First-principles data

| compound | space group | theory | remark | relative total energy (I4/mmm phase taken as zero) [meV per atom] |
|---|---|---|---|---|
| RuIr3 | Cmmm, #65 | HSE12 | doubtful: it includes the strain energy of another functional's geometry | 4.65 |
| RbCuS | Cmcm, #63 | r²SCAN+D4 | - | -17.83 |